{"compound": "NaGdMgWO6", "space_group": "P21", "method": "r2SCAN and HSE06", "stiffness coefficient c46 [GPa]": -0.2}
{"compound": "tetragonal ordered Ba₀.₅Sr₀.₅AgTeF", "space_group": "P4mm", "method": "r2SCAN", "stiffness coefficient c11 [GPa]": 90.6, "stiffness coefficient c12 [GPa]": 27.6, "stiffness coefficient c13 [GPa]": 38.8, "stiffness coefficient c33 [GPa]": 54.6, "stiffness coefficient c44 [GPa]": 21.3, "stiffness coefficient c66 [GPa]": 18.8}
{"compound": "monoclinic ZnIn₂Se₂S₂", "space_group": "C2", "method": "r2SCAN+rVV10 and r2SCAN", "stiffness coefficient c46 [GPa]": 0.1}
{"compound": "tetragonal ordered Mg₀.₅Hg₀.₂₅Zn₀.₂₅Se", "space_group": "I4̄2m", "method": "r2SCAN+rVV10 and r2SCAN", "stiffness coefficient c11 [GPa]": 70.3, "stiffness coefficient c12 [GPa]": 49.1, "stiffness coefficient c13 [GPa]": 47.8, "stiffness coefficient c33 [GPa]": 66.9, "stiffness coefficient c44 [GPa]": 25.9, "stiffness coefficient c66 [GPa]": 27.4}
{"compound": "CdZn3O4", "space_group": "P3m1", "method": "r2SCAN", "stiffness coefficient c11 [GPa]": 175, "stiffness coefficient c12 [GPa]": 109, "stiffness coefficient c13 [GPa]": 106, "stiffness coefficient c33 [GPa]": 220, "stiffness coefficient c44 [GPa]": 22.7, "stiffness coefficient c14 [GPa]": -1.5}
{"compound": "monoclinic Ca₂LaTaO₆", "space_group": "Pc", "method": "r2SCAN", "stiffness coefficient c44 [GPa]": 75.5, "stiffness coefficient c55 [GPa]": 64.8, "stiffness coefficient c66 [GPa]": 70.1, "stiffness coefficient c15 [GPa]": 0.1, "stiffness coefficient c25 [GPa]": -16.2, "stiffness coefficient c35 [GPa]": 16.4}
{"compound": "orthorhombic In₂VO₅", "space_group": "Pna2₁", "method": "PBEsol+U", "stiffness coefficient c11 [GPa]": 245, "stiffness coefficient c12 [GPa]": 116, "stiffness coefficient c13 [GPa]": 132, "stiffness coefficient c22 [GPa]": 257, "stiffness coefficient c23 [GPa]": 146, "stiffness coefficient c33 [GPa]": 334}
{"compound": "monoclinic Ba₃B₆O₁₁(OH)₂", "space_group": "Pc", "method": "r2SCAN", "stiffness coefficient c44 [GPa]": 33.5, "stiffness coefficient c55 [GPa]": 38.1, "stiffness coefficient c66 [GPa]": 33.0, "stiffness coefficient c15 [GPa]": 0.2, "stiffness coefficient c25 [GPa]": 10.2, "stiffness coefficient c35 [GPa]": 5.1}